We ran r2SCAN+U on Ni$_2$Mn$_3$Ti(PO$_4$)$_6$ (space group P1, #1) and found that its mean electron mass is 1.30 m_e.